1. SrAu2Sn3 (space group C2/m): r2SCAN meta-GGA states at the Fermi level 0.33 per eV per atom
2. CaAu2Sn (space group P63/mmc): r2SCAN meta-GGA states at the Fermi level 0.46 per eV per atom